First-principles data

crystal	space group	functional	shear modulus μ [GPa]	Young's modulus [GPa]
monoclinic HgGa4Sb4Te	Cm	r²SCAN+rVV10	29	73
monoclinic Li4Mn3Ti5O16	Cm	r²SCAN+U	69	178
orthorhombic Sm2SeS2	Immm	r²SCAN+rVV10	24	62
orthorhombic RbZnAuS2	Cmme	r²SCAN+rVV10	11	29
cubic Ti3ON3	I-43m	r2SCAN	126	305
monoclinic Sr4Cu2O7	C2/m	r2SCAN	56	143
zinkosite (ZnSO4)	-	r2SCAN	39	101
tetragonal KMgP	P4/nmm	r2SCAN	22	54
rhombohedral Na3SmCl6	R3	r²SCAN+rVV10	10	26
rhombohedral Cs6SeI4	R-3c	r²SCAN+rVV10	5	14
rhombohedral Ba4Nb2WO12	R-3m	r2SCAN	57	146
triclinic Ba15SrMn8I48	P1	r²SCAN+U+rVV10	9	24
CuMg3V16O36	P1	r²SCAN+U	43	108
triclinic In9As8N	P1	r2SCAN	30	77
trigonal TiTeSe	P3m1	r²SCAN+rVV10	22	53
rhombohedral ordered ZnSe0.25S0.75	R3m	r2SCAN	34	89
orthorhombic LuMnRu	Imma	r2SCAN	43	115
Li2GeVO5	P4/nmm	r²SCAN+rVV10	57	146
Sr2TiPt7As3	I-4m2	r2SCAN	45	121
orthorhombic Re2Rh	Cmcm	r²SCAN+rVV10	197	503
cubic Laves phase Au2Bi	-	r²SCAN+rVV10	27	74
orthorhombic Y2Ag5Al5	Pmmm	r2SCAN	58	146
cubic Sc3MoN4	I-43m	r²SCAN+rVV10	175	423
triclinic Zn15CrHf16O48	P1	r2SCAN	77	206